First-principles data

We ran r2SCAN on Ba2RuO5 [I4mm] and found that its compression modulus is 55 GPa.

When calcite-type indium(III) borate (temperature: 300) is calculated with r2SCAN, the largest principal value of the r2SCAN BTE lattice thermal conductivity tensor at room temperature is 16.69 W/(m·K), the isotropic average of the lattice thermal conductivity tensor at room temperature without isotopic disorder (phonon Boltzmann equation, r2SCAN meta-GGA) is 16.83 W/(m·K), the proportion of heat-carrying phonon scattering due to four-phonon interactions in an r2SCAN BTE calculation at room temperature is 4.5 %, the Λ50 at room temperature (phonon BTE, r2SCAN) is 53.5 nm, the aa component of the lattice thermal conductivity tensor at room temperature (BTE with r2SCAN force constants) is 16.69 W/(m·K) and the lattice thermal cond. κ_latt ∥ b (T = 300 K, r2SCAN, Boltzmann eq.) is 16.69 W/(m·K).